{"compound": "B4N3P", "space_group": "R-3m, No. 166", "system": "two-dimensional structure, thickness of 2 layers", "method": "r²SCAN+D3(BJ)", "mean distance to the nearest neighbour [Å]": 1.509, "height between the outermost atoms [Å]": 5.515, "mean spacing of the layers [Å]": 3.587}
{"compound": "Si2CGe", "space_group": "R3m", "method": "GGA-PBEsol", "remark": "doubtful: it includes the strain energy of another functional's geometry", "formation energy [eV per atom]": 0.3}
{"compound": "Nb2CP", "space_group": "P63/mmc, No. 194", "system": "Br-on-P substitution, 1-in-8 replacement", "method": "r²SCAN", "substitution energy [eV]": 2.1}
{"compound": "MoRuGe2(100)", "space_group": "P21, No. 4", "system": "9.8 Å thick film", "method": "GGA-PBEsol", "density of states within about 0.2 eV of the Fermi level [states/eV per atom]": 0.781}